Computed values

GGA-PBEsol gives a neutral P interstitial in In2PSb [R3m] (28-atom cell, from the pure elements) an energy of formation of 1.8 eV.
SCAN predicts that a neutral tellurium vacancy ($\mathrm{V_{Te}}$) (site 2 of 3) in Ga$_2$TeSe [Cm, no. 8] (36-atom supercell, elemental reference states) (remark: doubtful: it includes the strain energy of another functional's geometry) has an energy of formation of 2.4 eV.
SevenNet-l3i5 (machine-learned potential) predicts that a neutral O vacancy (next to 1 Nb) in Li2TaNbO6 [Amm2] (30-atom cell, from the pure elements) has an energy of formation of 4.8 eV.
MACE-MPA-0 (machine-learned potential) gives a neutral indium vacancy ($\mathrm{V_{In}}$) (site 1 of 6) in In$_6$PAs$_5$ [P3m1, no. 156] (36-atom supercell, elemental reference states) an energy of formation of 2.9 eV.
PET-OMat-S (machine-learned potential) gives a neutral native sulfur interstitial ($\mathrm{S_{i}}$) in WTaS$_3$Te [P3m1, no. 156] (24-atom supercell, elemental reference states) (remark: doubtful: it includes the strain energy of another functional's geometry) an energy of formation of 3.4 eV.
AM05 predicts that a neutral Si-on-Ge antisite in GeSiO4 [P21/c] (36-atom cell, from the pure elements) (remark: doubtful: it includes the strain energy of another functional's geometry) has an energy of formation of -3.1 eV.
r²SCAN gives neutral copper on the indium site ($\mathrm{Cu_{In}}$) in InCuGeSe$_4$ [I-4, no. 82] (35-atom supercell, elemental reference states) an energy of formation of 2.0 eV.
MACE-MPA-0+D3(BJ) (machine-learned potential) gives neutral titanium on the silicon site ($\mathrm{Ti_{Si}}$) (site 2 of 2) in TiSi$_3$O$_8$ [Cmmm, no. 65] (24-atom supercell, elemental reference states) an energy of formation of -0.4 eV.
GGA-PBE predicts that a neutral nitrogen vacancy ($\mathrm{V_{N}}$) (next to 3 Si) in ZrSi$_5$N$_8$ [I-4, no. 82] (28-atom supercell, elemental reference states) has an energy of formation of 4.6 eV.
SevenNet-0 (machine-learned potential) gives a neutral oxygen interstitial defect ($\mathrm{O_{i}}$) in PtSnS$_2$Se$_2$ [P3m1, no. 156] (24-atom supercell, elemental reference states) (remark: doubtful: it includes the strain energy of another functional's geometry) an energy of formation of -0.8 eV.
rev-vdW-DF2 gives a neutral Ge-on-Se antisite (site 4 of 4) in a sheet of GeSb2Se4 (28-atom cell, from the pure elements) (remark: doubtful) an energy of formation of 1.4 eV.
revTPSS predicts that a neutral oxygen interstitial defect ($\mathrm{O_{i}}$) in InF$_3$ (indium(III) fluoride) [R-3c, no. 167] (32-atom supercell, In-rich conditions) (remark: doubtful: it includes the strain energy of another functional's geometry) has an energy of formation of 2.3 eV.